Computed values

- unsupported ultrathin film of alpha-phase Al₂O₃ (corundum, R3̄c) consisting of 7 cation layers parallel to (0001), indexed on a 4.8 × 4.8 × 13.0 Å cell, 2×2 cell, bare, doped with 1 In for Al per 78 Å² cell, dopants in the outermost cation layer: r2SCAN+rVV10 (remark: this method missed its lab check) segregation energy from the film's middle (negative if favorable) -0.668 eV per In